Simulation summary

crystal & symmetry & system & method & remark & result \\
\hline
tetragonal LiTi₂As₃ & P4̄m2 & - & HSE06 hybrid DFT & - & calculated band gap 0.0 eV \\
orthorhombic Zr₂WGe₂Si₄ & C222 & on the lattice of Ta2WGe2Si4 & DFT-LDA & - & density of states within about 0.2 eV of the Fermi level 0.223 states/eV per atom \\
monoclinic Hf₂GePtS₈ & C2/m & - & DFT (PBEsol) & - & bulk modulus 45 GPa \\
cubic VW & Fd3̄m & +1.5% biaxial strain in the (111) plane & PET-OMat-S (machine-learned potential) & - & energy relative to the unstrained cell 5.119 meV/atom; mean in-plane stress, positive in tension 3.797 GPa \\
monoclinic Sc₆Se₃TeO₂ & C2/m & - & r2SCAN meta-GGA & - & calculated band gap 0.0 eV \\
Al3GaP2AsSb & Pmm2 & - & DFT (PBEsol) & - & shear modulus (Hill average) 39.63 GPa; Young's modulus (Hill average) 100.4 GPa; highest zone-centre vibration of the computed cell 403.3 cm⁻¹; energy of mixing from Ga4P2AsSb and Al4P2AsSb in the Pmm2 structure 11.55 meV/atom; Poisson's ratio (Hill average) 0.267; Vickers hardness (empirical estimate) 5.984 GPa \\
monoclinic MgZnHgO₃ & P2/m & -2% uniaxial strain along [001] & r2SCAN meta-GGA & - & lowest optical phonon at the zone centre (negative if imaginary) 66.79 cm⁻¹; mean electronic relative permittivity 5.433; long-wavelength refractive index (mean over directions) 2.331 \\
Mg3Ni5PdSb3 & Imm2 & - & DFT (PBEsol) & - & volume 15 Å³/atom \\
B7N2P4As & R3m & - & OFR2 & - & hole mass (harmonic mean over directions) 0.333 m_e \\
trigonal TlGeSbBr₆ & P312 & - & HSE06 hybrid DFT & - & calculated band gap 2.8 eV \\
trigonal HfTi₂Te₆ & P3̄1m & - & HSE06+D3(BJ) & - & volume 26 Å³/atom \\
tetragonal MoPb₂ & I4/mcm & - & PBEsol+DMFT & - & calculated band gap 0.0 eV \\
In2Ga3N5 & Imm2 & - & r2SCAN meta-GGA & - & lowest optical phonon at the zone centre (negative if imaginary) 92.86 cm⁻¹ \\
tetragonal LaYAgZn & P4mm & - & DFT (PBEsol) & - & bulk modulus 62 GPa \\
tetragonal RbMgH₂F & P4/mmm & +2.25% uniaxial strain along [110] & DFT (PBEsol) & - & volume 14 Å³/atom \\
TiPtPd2 & P4/mmm & - & WC & doubtful: the average over energy may be far from the value at the Fermi level itself, and can even change the other way & density of states within about 0.2 eV of the Fermi level 0.411 states/eV per atom; mean Fermi velocity 2.364 10⁵ m/s \\